Computed values

compound; symmetry; system; theory; remark; result
tetragonal strontium titanate; I4/mcm, #140; Ti vacancy, net spin moment: 1 μB for charge -1, 0 μB for charge -2, metastable defect configuration for charge -2; r2SCAN meta-GGA; "one charge is never the lowest (negative U); depends on the cell's size; may include a distortion of the host itself; such barriers missed their lab check, and real ones can be far lower"; Eb,n (classical, CC diagram, q = -1 before capture) 0.00 eV
IrO2; P42/mnm; rutile-type structure, in shear on (010) along [001], other stresses relaxed; r2SCAN meta-GGA; run without spin, though a magnetic state lies lower at the highest stress; "volumetric strain at a shear strain of 21% -0.1 %; volumetric strain at a shear strain of 24.5% 0.0 %; volumetric strain at a shear strain of 28% -0.1 %; volumetric strain at a shear strain of 31.5% -0.2 %; volumetric strain at a shear strain of 35% -0.6 %; volumetric strain at a shear strain of 38.5% -1.0 %"
gallium phosphide (GaP); -; Pt replacing Ga, total spin moment of 1 μB in the 0 charge state and 0 μB in the -1 charge state; HSE06 hybrid DFT; "the spin is unsure; a lower electronic state was found; such energies were too low in their lab check"; "Eem for electron capture at q = 0 (vertical, if radiative) 1.17 eV; vertical defect-to-conduction-band transition energy, initial charge -1 1.58 eV; vertical emission energy for radiative capture of a hole by the defect in charge state -1 0.68 eV; vertical photoionization energy for hole emission from charge state 0 1.09 eV"
α-cristobalite SiO2(101) at a hydroxyl coverage of 4.9 nm⁻² (one OH per silanol Si); -; "reaction O-Ta(NMe2)4* + NH2 → O-Ta(NMe2)3(NMeCH2)* + NH3 (hydrogen abstraction by a radical; following O-H* + Ta(NMe2)5 → O-Ta(NMe2)4* + HNMe2; the grafted Ta is bonded to one O of the surface), calculated in a cell of 1.63 square nanometers"; r2SCAN+rVV10; -; "position of the slab's highest filled level on the vacuum scale prior to the reaction step -5.06 eV; E_LUMO − E_vac of the slab before reaction -1.26 eV; change in outward dipole moment per cell from the initial surface to the transition state -0.15 e Å"
tetragonal lead titanate; -; Au replacing Ti; DD-RSH-CAM; "spin-orbit coupling matters here, and is left out; less sure for a partly filled d or f shell; a charge may not be stable"; "(+/0) defect level above the top of the valence band 0.10 eV; (+/0) defect level below the bottom of the conduction band 3.76 eV"
Si-Si oxidation in Si(SiH3)3-SiH3 (Si cluster model) by aqueous H2O2 + HF; -; 3 extra waters included explicitly, relative to the preassociated etchant at 1 M, multistep oxidation path; r2SCAN-D4/SMD//B3LYP-D4; this method missed its lab check; "Gibbs free energy of activation ΔG‡ at 25 °C for the greatest climb from the reactants or any previously reached minimum 89.5 kJ/mol; log₁₀(k_TST/s⁻¹) per bond (25 °C, [preassociated etchant] = 1 M) -2.9"
amorphous In2O3; -; O atom (of those within 4 Å) whose 1s level changes most at an O vacancy (charge 0); LAK on r2SCAN geometries; "such values missed their lab check; a learned potential made the glass; most sites may ionize in a larger cell; some sites aren't minima in HSE06; some sites include a lasting rearrangement of the glass"; "mean absolute nuclear quadrupole coupling constant C_Q of oxygen-17 across 21 sites 3.23 MHz; 21-site minimum of the magnitude of C_Q = eQV_zz/h for O-17 1.19 MHz; maximum magnitude of the ¹⁷O quadrupolar coupling constant C_Q over 21 sites 5.45 MHz; ¹⁷O C_Q magnitude std. dev. (1σ, 21 sites) 1.27 MHz; mean abs(C_Q) of ¹⁷O over 8 sites coordinated by 3 In 4.48 MHz; mean abs(C_Q) of ¹⁷O over 13 sites coordinated by 4 In 2.46 MHz"
CH3 adsorbed on Si-terminated CoSi2(111) precovered with 2.7 Me-amd per nm²; -; 1.49 nm² cell, Me-amd: N,N'-dimethylacetamidinate; optB88-vdW//rev-vdW-DF2; "the same calculation in rev-vdW-DF2 missed its lab check on clean surfaces; the layer has a lower arrangement that the search missed"; adsorption energy ΔE_ads (exothermic negative) -2.61 eV